## rhombohedral LaYSbTe (space group No. 160), neutral Te vacancy, supercell size: 28 atoms, reference: pure elements
HSE06 results
remark: doubtful: it includes the strain energy of another functional's geometry
defect formation energy: 4.2 eV

## tetragonal Cd4O2TeSe (space group No. 82)
MACE-MPA-0 (machine-learned potential) results
bulk modulus: 57 GPa

## tetragonal CdHg2Zn2Te5(100) surface (space group No. 119), 8.9-Å-thick slab
HISS results
calculated smallest direct gap: 1.959 eV

## TiMo2TaSi4 (space group Pmm2), neutral Si vacancy (next to 4 Mo, 6 Si, 1 Ta and 1 Ti), 32-atom cell
MS-B86bl results
density of states within about 0.4 eV of the Fermi level: 0.531 states/eV per atom

## NbCr2 (space group P63/mmc), (10-10) surface, 12.6 Å film
PBEsol results
surface energy: 3.2 J/m2

## Lu2SiO5 (space group P21/c), Ge substituting for Si, 1 in 4
r2SCAN+rVV10 results
substitution energy: 3.8 eV

## In3Se4, sheet
PBEsol results
work function: 5.1 eV

## Ga2Al4N3P3 (space group P3m1), neutral Cu interstitial, 48-atom cell, from the pure elements
r2SCAN results
remark: doubtful
defect formation energy: 2.2 eV

## triclinic Si2Te2I (space group No. 2), freestanding sheet, 1 layer thick
rVV10 results
energy of formation: -0.1 eV/atom

## cubic CdO2
PBEsol results
energy of formation: -0.6 eV/atom

## monoclinic Mg2CdO3(010) surface (space group No. 9), 10.1-Å-thick slab
r2SCAN+D3(BJ)-ATM results
ionization energy: 5.7 eV

## monoclinic Sc2Fe2CSn2 (space group No. 12)
PBEsol results
lowest optical phonon at the zone centre (negative if imaginary): 85.47 cm⁻¹

## trigonal LaH2I (space group No. 164)
PBEsol+D3 results
volume: 20 Å³/atom

## monoclinic Rb2AuCuTe2(010) surface (space group No. 12), 8.1-Å-thick slab
HISS+SOC results
calculated band gap: 0.8 eV

## tetragonal Pd2AuGa2(100) surface (space group No. 127), 3.6-Å-thick slab
PBEsol results
surface energy: 1.3 J/m2

## orthorhombic Ba2Ag4SbAs3 (space group No. 21), Ge dopant on an As site (5-fold site), 1 of 9 replaced
HSE06 results
remark: doubtful: it includes the strain energy of another functional's geometry
substitution energy: 1.2 eV

## tetragonal AuTlS2(100) surface (space group No. 127), 11.1-Å-thick slab
PBEsol results
surface energy: 0.2 J/m2

## tetragonal K2AlH5 (space group No. 123), neutral H vacancy (2-fold site), 32 atoms per supercell
HSE06 results
calculated widest gap near the Fermi level: 1.207 eV
calculated gap between filled and empty levels: 0.766 eV
net spin moment of the cell: 1 μB
largest spin moment on one atom: 0.023 μB

## tetragonal RhPdCu6 (space group No. 123)
HSE06 results
density of states within about 0.4 eV of the Fermi level: 0.363 states/eV per atom

## Pd7Au (space group Fm-3m), Ni substituting for Pd (next to 2 Au and 10 Pd), 1 in 28
HSEsol results
density of states within about 0.4 eV of the Fermi level: 0.599 states/eV per atom
spin polarisation near the Fermi level: -68.70 %
largest spin moment on one atom: 1.452 μB

## La3NbO7 (space group Cmcm), Ca substituting for La (4-fold site), 8.33% Ca
r2SCAN+D3(BJ) results
net spin moment of the cell: 1 μB
largest spin moment on one atom: 0.118 μB

## tetragonal Ta2Ge (space group No. 140)
HSE06 results
calculated band gap: 0.0 eV
observed: Ta2Ge (phase not stated): band gap 0 eV (a metal, no gap)

## monoclinic TaSnPt2Se8 (space group No. 6), neutral Se vacancy (site 5 of 8), 24 atoms per supercell
r2SCAN+D3(BJ) results
mean outward shift of the defect site's first shell of neighbours: -0.021 Å
largest shift of a host atom: 0.234 Å

## monoclinic CdSnAsSb(010) surface (space group No. 9), 13.4-Å-thick slab
r2SCAN results
surface energy: 0.5 J/m2